Calculated properties

With r2SCAN+U, we obtain for BaC4Co3O12 (No. 146) (remark: Some of its fitted couplings may be false, so none of these values can be relied on) a mean spins with what they induce (Co) of 3 μB.
With r2SCAN+U, we obtain for perovskite thulium chromite a mean spins with what they induce (Cr) of 3 μB.
With DFT-r2SCAN, we obtain for distorted infinite-layer CaFeO2 a mean spins with what they induce (Fe) of 3.84 μB.
With r2SCAN+rVV10, we obtain for VAt2 (P-3m1) a mean spins with what they induce (V) of 3 μB.
With DFT-r2SCAN, we obtain for VNi (Pmma) a mean spins with what they induce (V) of 1.09 μB.
Calculations on chromium phosphorus tetrasulfide (No. 12) with DFT-r2SCAN yield a mean spins with what they induce (Cr) of 2.77 μB.
Calculations on AlFeKMg2O12Si3 (No. 1) with r2SCAN+U yield a mean spins with what they induce (Fe) of 4 μB.
With DFT-r2SCAN, we obtain for FeSi2Zr2 (No. 71) a mean spins with what they induce (Fe) of 2.15 μB.
Calculations on V2In (I4/mmm) with DFT-r2SCAN (remark: With all its spins parallel, the crystal lies 19 meV per spin above this order in r2SCAN, which is far less than in the model. So its spins don't follow the model, and none of these values can be relied on) yield a mean spins with what they induce (V) of 1.51 μB.
Calculations on Cl7Mn2Tl3 (No. 139) with r2SCAN+U+rVV10 yield a mean spins with what they induce (Mn) of 5 μB.
Calculations on AlTe4Ti2 (No. 12) with DFT-r2SCAN yield a mean spins with what they induce (Ti) of 1.39 μB.
With r2SCAN+U, we obtain for FeMgO7P2 (No. 2) a mean spins with what they induce (Fe) of 4 μB.